Calculated properties

Calculations on an In atom (bonded to 5 O; 3.97 Å from the defect) at an O vacancy holding one H (charge -1; as H on metal; the missing O was bonded to 1 In and 2 Zn; nearest metals Zn at 1.2 Å, In at 1.9 Å, Zn at 2.1 Å, Ga at 3.1 Å and Zn at 3.7 Å) in amorphous InGaZnO4 of low density (5.53 g/cm³) with r²SCAN (remark: such values missed their lab check, which had only other elements; a learned potential made the glass; metals trap two of the electrons, and in HSE06 such forms are almost never as stable as charge +1; includes a lasting rearrangement of the glass) yield a quadrupole coupling constant C_Q of ¹¹⁵In of -146 MHz and an electric field gradient asymmetry parameter of 0.29.
With HSE06 on r2SCAN geometries, we obtain for an In atom (bonded to 6 O; 3.71 Å from the defect) at an O vacancy holding one H (charge +1; as H on metal; the missing O was bonded to 3 In and 1 Ga; nearest metals In at 2.0 Å, In at 2.2 Å, In at 2.3 Å, Ga at 2.9 Å and In at 3.7 Å) in amorphous ternary oxide containing indium and gallium in a mole ratio of 3 to 1 (remark: such values missed their lab check, which had only other elements; a learned potential made the glass) a quadrupole coupling constant C_Q of ¹¹⁵In of 103 MHz.